{"compound": "O-deficient site (V_O) with 2 F added, close to the a-HfO2/a-SiO2 interface", "system": "2.7 Å into the amorphous HfO2 from interface 1", "method": "HSE06 hybrid DFT", "remark": "one site in one model; shallow levels aren't counted; includes a wider rearrangement of the stack", "stable charge with the Fermi level at the VBM of amorphous HfO2 [e]": 2, "stable charge with the Fermi level at the CBM of amorphous HfO2 [e]": 0.00}
{"compound": "the reaction SiIN(C(CH3)(NCH3))(CH3)* → Me-amd* + SiI* on Ni/Si-terminated NiSi(010) (axes b < a < c)", "system": "Me-amd: N,N'-dimethylacetamidinate", "method": "harmonic transition-state theory on RPBE//rev-vdW-DF2", "remark": "the barrier may be too low, as DFT didn't follow the whole path", "log10 of the forward rate constant in s⁻¹ (200 °C)": 9.4, "log10 of the forward rate constant in s⁻¹ (300 °C)": 9.9, "log10 of the forward rate constant in s⁻¹ (400 °C)": 10.2, "log10 of the backward rate constant in s⁻¹ (300 °C, per site at unit coverages)": 1.8}
{"compound": "a shorted capacitor of tetragonal (P4mm) PbTiO3 (001) between Pt(001) electrodes", "system": "17 cation planes thick, ending in PbO, fcc Pt strained to fit the film, abrupt single-domain model, with Ba in place of all the outermost cations at its top interface, polarized away from the top interface", "method": "r2SCAN+rVV10", "remark": "not checked against measurements", "out-of-plane electric field in the film (negative if it opposes the polarization) [MV/cm]": -1.9}
{"compound": "Cu", "space_group": "#225", "system": "random substitution of copper by iridium, 2.9 per 100 lattice sites", "method": "GGA-PBEsol", "density of states at the Fermi level [states/(eV atom)]": 0.31}
{"compound": "Si(110), with one H on each top Si atom", "system": "etch step (*Si)Si(OH)3 + H2O(g) + NH3(g) → *SiH + NH3(g) + Si(OH)4(g) (H2O breaking the last Si-Si back bond, with NH3 as the proton's relay; once the site has reacted with 2 H2O), 1.25 nm² cell", "method": "RPBE//r2SCAN+rVV10", "remark": "r2SCAN+rVV10 missed its lab check on barriers; a higher saddle may lie on the way; the saddle covers only a later part of the step", "activation barrier (from the start of the path) [eV]": 0.94, "transition-state energy (relative to the separated reactants) [eV]": -0.64}
{"compound": "amorphous In-Ga-Zn-O (In:Ga:Zn = 2:1:3)", "system": "O atom (bonded to 1 In, 1 Ga and 1 Zn; 3.98 Å from the defect) at interstitial H (charge +1; as a hydroxyl; nearest metals Zn at 2.4 Å, In at 2.7 Å, In at 2.7 Å, Zn at 2.9 Å and Zn at 3.0 Å)", "method": "LAK on r2SCAN geometries", "remark": "such values missed their lab check; a learned potential made the glass", "quadrupole coupling C_Q of ¹⁷O [MHz]": 4.30}
{"compound": "hydroxylated α-cristobalite SiO2(101) (single silanols, 4.9 OH/nm²)", "system": "band of the O-H stretch of hydrogen-bonded OH bonded to Si (one mode per cell) at the reacting site before the step O-Hf(OMe)3* → O-HfH(OMe)2* + H2C=O (earlier: Hf(OMe)4 monomer binds at O-H and loses OMe as MeOH), 1.6 nm² cell", "method": "rev-vdW-DF2", "mean length of the stretching bonds [Å]": 0.992}
{"compound": "ligand-exchange pathway from W(CH3)6 + Zn(C2H5)2 to W(C2H5)(CH3)5 + Zn(C2H5)(CH3) in the gas phase", "method": "ωB97M-V//ωB97X-D3(BJ)", "Eckart tunneling factor at the highest transition state (100 °C)": 1, "Eckart tunneling factor at the highest transition state (200 °C)": 1, "Eckart tunneling factor at the highest transition state (300 °C)": 1, "Eckart tunneling factor at the highest transition state (400 °C)": 1}
{"compound": "adsorbed Ir monomer at a type-B step (triangular microfacet) on Os(0001)", "method": "transition-state theory on r2SCAN+rVV10", "remark": "this method missed its lab check on barriers", "rate per path of descending the step by a hop (25 °C) [s⁻¹]": 1.4e+08, "rate per path of descending the step by a hop (100 °C) [s⁻¹]": 8.6e+08, "rate per path of descending the step by a hop (250 °C) [s⁻¹]": 7e+09, "rate per path of descending the step by a hop (400 °C) [s⁻¹]": 2.2e+10}
{"compound": "amorphous In-Ga-Zn-O (In:Ga:Zn = 3:2:1)", "system": "Ga atom (with a share of the trapped electrons; neighbours O at 1.88, 1.92, 1.93 and 2.19 Å; nearest metal In at 2.85 Å; 1.76 Å from the defect) at an O vacancy holding one H (charge -1; as H on metal; the missing O was bonded to 1 In, 1 Ga and 1 Zn; nearest metals In at 1.7 Å, Ga at 1.8 Å, Ga at 2.7 Å, Ga at 3.1 Å and In at 3.7 Å)", "method": "LAK on r2SCAN geometries", "remark": "such values missed their lab check; a learned potential made the glass; metals trap two of the electrons, and in HSE06 such forms are almost never as stable as charge +1; includes a lasting rearrangement of the glass", "quadrupole coupling C_Q of ⁷¹Ga [MHz]": 5.8, "field-gradient asymmetry η": 0.75}
{"compound": "reactant-side complex (gas-phase protolysis, WCl2F3 + HF → WClF4 + HCl)", "system": "doublet", "method": "r2SCAN-D4//ωB97X-D3(BJ)", "remark": "not checked against measurements; strong spin-orbit coupling is left out", "enthalpy at 298 K relative to the separated reactants [kJ/mol]": -49.9}
{"compound": "Co(CH3CH(CH3)NC(CH2)NCH(CH3)CH3)(iPr-amd) adsorbed on Co/Si-terminated CoSi2(110)", "system": "iPr-amd: N,N'-diisopropylacetamidinate", "method": "RPBE//rev-vdW-DF2", "remark": "the same calculation in rev-vdW-DF2 missed its lab check", "formation energy (against Co(s), CH4(g), NH3(g) and H2(g)) [eV]": 19.35}
{"compound": "amorphous Si3N4 at surface coverages of 4.3 nm⁻² for NH2 and 4.3 nm⁻² for NH", "system": "band of the symmetric Si-C stretch of CH3 bonded to Si (one mode per cell) at the reacting site after the step N-H* + SiMe3(NMe2) → N-SiMe3* + HNMe2, 1.2 nm² cell", "method": "GGA-PBEsol", "remark": "not checked against measurements; one small patch, and a learned potential made the glass; the product may have lower forms; less sure, as it couples to atoms that were held", "infrared intensity (per cell, field normal to the surface) [km/mol]": 0.1}
{"compound": "interfacial Si in the Mo(110)/two-layer graphene coincidence supercell", "system": "one solute atom per 1.12 nm², matched at 16:22 surface cells, rotated by 6.2°, graphene strained by -0.1% and -2.6%", "method": "rev-vdW-DF2", "remark": "not checked against measurements; an idealized interface, with no sites tried inside the graphene", "segregation energy from a substitutional site in bulk Mo (negative if bound) (most stable site) [eV]": -1.05}
{"compound": "bond scission of adsorbed CH2CHCHCH that gives CH2CHCCH* and H* on iridium (100)", "method": "harmonic transition-state theory on optB88-vdW//rev-vdW-DF2", "remark": "the same calculation in rev-vdW-DF2 missed its lab check on barriers", "log10 of the forward rate constant in s⁻¹ (200 °C)": 9.5, "log10 of the forward rate constant in s⁻¹ (300 °C)": 10.2, "log10 of the forward rate constant in s⁻¹ (400 °C)": 10.6, "log10 of the backward rate constant in s⁻¹ (300 °C, per site at unit coverages)": 6.5}
{"compound": "C", "space_group": "#227", "system": "beryllium–oxygen complex (Be_C–O_C), charge +1, spin 1/2, about Cs symmetry, nucleus: C with 4 C at 1.53 to 1.55 Å, 2.42 Å from the atom with the most spin", "method": "PBEsol on HSE06 geometries", "isotropic ¹³C hyperfine coupling a [MHz]": 10.6, "axial ¹³C hyperfine coupling b (A∥ = a + 2b) [MHz]": 4.12, "net spin on the atom (in its Voronoi cell) [electrons]": 0.029}
{"compound": "Mg/W co-substituted HfO2 (monoclinic, P21/c) with cation fractions of 6.25% and 6.25%, respectively", "system": "stress-free, one quasi-random Hf28Mg2W2O64 cell", "method": "r2SCAN meta-GGA", "remark": "not checked against measurements", "shortest edge of the pseudocubic cell [Å]": 5.099, "middle edge of the pseudocubic cell [Å]": 5.157, "longest edge of the pseudocubic cell [Å]": 5.283}
{"compound": "amorphous In-Ga-Zn-O (In:Ga:Zn = 1:1:2)", "system": "O atom (neighbours Ga at 1.79 Å (which has 4 O), Zn at 2.05 Å (4 O), In at 2.15 Å (5 O), Zn at 2.39 Å (4 O)), defect-free, quenched sample 7, 1 eV broadening, energy scale calibrated to ZnO's measured peak", "method": "r2SCAN with half a core hole", "remark": "not checked against measurements; a learned potential made the glass", "peak cross-section of the O K-edge absorption (1st of 3 peaks) [Mb]": 0.64, "peak cross-section of the O K-edge absorption (2nd of 3 peaks) [Mb]": 0.83, "peak cross-section of the O K-edge absorption (3rd of 3 peaks) [Mb]": 1.03}
{"compound": "amorphous In-Ga-Zn-O (In:Ga:Zn = 4:1:1)", "system": "O atom (bonded to 2 In and 1 Zn; 3.29 Å from the defect) at an O vacancy (charge 0; the missing O was bonded to 3 In; nearest metals In at 1.7 Å, In at 2.1 Å, In at 2.5 Å, In at 3.1 Å and In at 3.1 Å)", "method": "r2SCAN meta-GGA", "remark": "not checked against measurements; a learned potential made the glass; it may ionize in a larger cell; with the core hole its sign may differ", "initial-state O 1s binding-energy shift (relative to its element's mean in the defect-free film) [eV]": -0.15, "initial-state O 1s binding-energy shift (relative to the same atom without the defect) [eV]": 0.08}
{"compound": "protonolysis reaction MoClF3(g) + HF(g) → MoF4(g) + HCl(g)", "method": "r2SCAN-D4//ωB97X-D3(BJ)", "remark": "the same calculation in ωB97M-V missed its lab check on activation energies", "activation enthalpy at 298 K (from separated reactants, triplet path) [kJ/mol]": 21.4}
{"compound": "amorphous In-Ga oxide (In:Ga = 2:1)", "system": "O atom (bonded to 2 In and 1 Ga; to 2 In and 2 Ga without the defect; 3.40 Å from the defect) at interstitial H (charge -1; as a hydroxyl; nearest metals In at 2.8 Å, In at 2.9 Å, Ga at 2.9 Å, In at 3.0 Å and In at 3.1 Å)", "method": "r2SCAN meta-GGA", "remark": "not checked against measurements; a learned potential made the glass; metals trap two of the electrons, and in HSE06 such forms are almost never as stable as charge +1; includes a lasting rearrangement of the glass; without the cell's charged background, about 0.2 eV higher per unit of positive charge; with the core hole its sign may differ", "initial-state O 1s binding-energy shift (relative to its element's mean in the defect-free film) [eV]": -0.24, "initial-state O 1s binding-energy shift (relative to the same atom without the defect) [eV]": -0.45}
{"compound": "hydroxylated monoclinic ZrO2(-111), with 4.5 bridging OH per nm²", "system": "surface Zr atom (bonded to 6 O; 1.8 Å below the adsorbate-free surface's top heavy atom) beside intact adsorbed GaEt3, coverage 0.75 per nm²", "method": "r2SCAN ΔSCF on r2SCAN+rVV10 geometries", "remark": "its lab check passed, but had no case like this; its calibration, in a metal, may not carry over; a bond of the surface opens; less sure for a transition metal in a compound", "core-level Zr 3d5/2 binding energy (from the vacuum level of the adsorbate-free surface, calibrated to one measured line) [eV]": 186.12}
{"compound": "additional gold atom in the amorphous Ru80P20 matrix", "system": "relaxed from the largest voids, mean over sites", "method": "r2SCAN meta-GGA", "remark": "not checked against measurements; a learned potential made the glass; other atoms move most in some hops", "solution energy at the easiest hop's saddle (against bulk Au) [eV]": 3.44}
{"compound": "gas-phase reaction MoOBr4 + NH3 → MoOBr3(NH2) + HBr", "method": "transition-state theory on ωB97M(2)//ωB97M-V", "remark": "not checked against measurements; the program warned about an electronic state; the barrier from the reactants' complex may be much higher", "log10 of the rate per molecule in s⁻¹ under 100 Pa of the co-reactant (300 °C)": -2.8, "log10 of the rate per molecule in s⁻¹ under 100 Pa of the co-reactant (400 °C)": -2.1}